Simulation summary

We ran r2SCAN+D3(BJ) on trigonal Mo3 S2 Se6 Sn1 in P3m1, No. 156 and found that its spectral reflectance at 589 nm is 40.31 %, its RI at 589 nm is 4.262, its extinction coefficient at 589 nm is 0.934, its RI at 193 nm is 1.602 and its extinction coefficient at 193 nm is 2.228. When Ti4AuAsC2 in P-6m2 is calculated with vdW-DF-cx, the DOS within ~0.2 eV of EF is 0.728 states/eV per atom.